With PBEsol on r²SCAN geometries, we obtain for La on Zr's site (2.5 Å into the orthorhombic Hf0.5Zr0.5O2 from the electrode's outer plane that the polarization points towards; nearest its centre are La at 0.0 Å, O at 2.3 Å and O at 2.4 Å) in a stack of orthorhombic Hf₀.₅Zr₀.₅O₂ slab between the (111) surfaces of two TiN electrodes (remark: atoms' shifts narrowly missed their lab check; one small model of the interface; the stack's own moments are left out) an initial-state Ti 2p binding-energy shift caused by the defect (one atom 3.6 Å from the defect's centre) of 0.03 eV, an initial-state Zr 3d binding-energy shift caused by the defect (one atom 3.6 Å from the defect's centre) of 0.05 eV and an initial-state Zr 3d binding-energy shift caused by the defect (one atom 3.7 Å from the defect's centre) of 0.04 eV.